Simulation summary

1. AgMgInSe3 [C2221]: DD-r2SCANH with spin-orbit coupling Eg^dir − Eg (DD-r2SCANH) 0.00 eV
2. Y3AlO6 [Pnnm]: HSE06 theoretical minimum direct band gap 3.64 eV, theoretical band gap with SOC 3.64 eV